| compound | space group | functional | mean distance from the In site to its 4 nearest neighbours [Å] |
|---|---|---|---|
| ordered InSe<sub>0.25</sub>S<sub>0.75</sub> | Cm, #8 | rev-vdW-DF2 | 2.635 |
| CuZnInSe<sub>3</sub> | Cm, #8 | DFT-r2SCAN | 2.618 |
| ordered InSe<sub>0.5</sub>S<sub>0.5</sub> | P2<sub>1</sub>/m, #11 | r²SCAN+D3(BJ) | 2.635 |
| InB<sub>3</sub>N<sub>4</sub> | Cm, #8 | rev-vdW-DF2 | 2.119 |
| GaIn4AsSb4 | Cm | DFT-r2SCAN | 2.788 |
| InAl3BN5 | Cm | DFT-HSE06 | 2.117 |